compound & space group & case & functional & remark & E$_{vac}$ − E$_F$ [eV] \\
\hline
rhombohedral FePt$_2$Au & R$\bar{3}$m, no. 166 & (11$\bar{2}$0) face, 8.3 Å film & hybrid DFT (HSE06) & - & 4.68 \\
Y6C2PS3 & C2/m & (010) surface, 5.6 Å film & HSE12 & doubtful & 2.60 \\
Mn4CoAl5 & P4/mmm & (110) surface, 5.8 Å film & DFT (PBEsol) & - & 4.66 \\
tetragonal Mg$_5$La$_4$Y & P4/mmm, no. 123 & (110) face, 11.0 Å film & hybrid DFT (HSE06) & - & 3.15 \\
PdNi & - & (11$\bar{2}$0)-oriented film, about 8 Å thick & DFT (r2SCAN) & - & 4.57 \\
Nb4Au & C2/m & (100) surface, 6.7 Å film & HSEsol & - & 3.46 \\
tetragonal AuSn$_5$P$_4$ & I4/mmm, no. 139 & (100) face, 7.8 Å film & HSEsol & - & 4.75 \\
orthorhombic Y$_2$GaSi$_2$ & Immm, no. 71 & (100) face, 6.0 Å film & r2SCAN+D3(BJ) & - & 3.50 \\
TiTaSn & - & (001)-oriented film, about 7 Å thick & DFT (PBEsol) & - & 4.16 \\
tetragonal Pt$_4$Cu & I4/m, no. 87 & (101) face, 9.8 Å film & hybrid DFT (HSE06) & - & 5.10 \\
monoclinic AuAg$_3$ & C2/m, no. 12 & (010) face, 4.3 Å film & hybrid DFT (HSE06) & doubtful & 4.44 \\
cubic Rh$_6$Al$_2$B & Fm$\bar{3}$m, no. 225 & (111) face, 18.0 Å film & SCAN+rVV10 & - & 5.02 \\
tetragonal HfTi$_3$Pd$_2$ & P4mm, no. 99 & (110) face, 8.8 Å film & r2SCAN+rVV10 & - & 4.07 \\
orthorhombic ZrCoGe & Pnma, no. 62 & (010) face, 9.7 Å film & r2SCAN+rVV10 & - & 4.37 \\
orthorhombic MnPt$_2$Zn$_8$ & Immm, no. 71 & (010) face, 10.5 Å film & hybrid DFT (HSE06) & not the ground state & 4.30 \\
Mn4AlSnC2 & P-6m2 & (11-20) surface, 5.9 Å film & DFT (PBEsol) & not the ground state & 4.27 \\
monoclinic In$_2$GeTe$_6$ & C2/c, no. 15 & (010) face, 13.4 Å film & DFT (PBEsol) & - & 4.78 \\
tetragonal HfCu$_2$Si$_2$ & I4/mmm, no. 139 & (100) face, 5.5 Å film & DFT (LDA) & doubtful & 4.60 \\
CoNiSi & Pnma & (110) surface, 4.4 Å film & vdW-DF-cx & - & 4.74 \\
Hf3Mn2Ir & P4/mmm & (110) surface, 8.9 Å film & hybrid DFT (HSE06) & - & 4.35 \\
tetragonal SrPtZn & P4/nmm, no. 129 & (100) face, 6.5 Å film & GAM & - & 3.26 \\
Zr$_3$As$_2$ & - & (001)-oriented film, about 10 Å thick, with Hf for the outermost Zr & hybrid DFT (HSE06) & - & 4.05 \\
orthorhombic RbCO$_2$ & Pbam, no. 55 & (010) face, 5.6 Å film & hybrid DFT (HSE06) & doubtful & 3.70 \\
tetragonal MgTaNi$_2$ & P4/mmm, no. 123 & (110) face, 8.7 Å film & DFT (PBEsol) & - & 4.23 \\
Ti2Pd2In & P4/mbm & (100) surface, 7.4 Å film & r2SCAN+SOC & - & 3.98 \\
TiCo$_2$Al$_2$ & - & (100)-oriented film, about 11 Å thick, with Ru for the outermost Al & EV93 & doubtful & 3.79 \\
CoNiCu3 & R3m & (11-20) surface, 6.2 Å film & SOGGA & - & 4.46 \\
SrLa4Se5 & I4/mmm & (110) surface, 12.1 Å film & vdW-DF3-opt1 & - & 2.65 \\
hexagonal Mg$_4$In$_3$ & P6$_3$/m, no. 176 & (0001) face, 13.2 Å film & DFT (LDA) & - & 3.61 \\
Sc5Ru4Pt & P4/mmm & (101) surface, 6.2 Å film & DFT (PBEsol) & - & 3.44 \\
monoclinic NbMoSe$_4$ & C2/m, no. 12 & two-dimensional structure, 1 layer & mBEEF & - & 5.82 \\
hexagonal CrIr$_5$ & P$\bar{6}$2m, no. 189 & (10$\bar{1}$0) face, 12.2 Å film & hybrid DFT (HSE06) & doubtful: the cells may be in different spin or electronic states, so their differences needn't come from the stated change & 4.90 \\